Computed values

PBEsol run on rutile-type iridium oxide, +2.4% biaxial strain in the (001) plane finished: near-Fermi-level density of states (DOS, window half-width ≈ 0.2 eV) = 0.505 states/eV per atom, unscreened plasma energy averaged over polarisation directions = 3.823 eV, ħω_p,ab = 4.165 eV, Drude ħω_p (c-axis component) = 3.028 eV, ρ0λ averaged over transport directions = 12.10 10⁻¹⁶ Ω m², ρ0λ within the basal plane = 10.64 10⁻¹⁶ Ω m²
PBEsol run on sodium in P63/mmc, hexagonal finished: near-Fermi-level density of states (DOS, window half-width ≈ 0.2 eV) = 0.465 states/eV per atom, average Fermi velocity = 10.62 10⁵ m/s, G_VRH = 2.51 GPa, VRH Young's modulus = 6.78 GPa, elastic modulus C11 = 12.01 GPa, elastic modulus C12 = 8.74 GPa; vs lab value: Na (bcc, Im-3m): shear modulus = 2.53 GPa (298 K), Young's modulus = 6.8 GPa (298 K)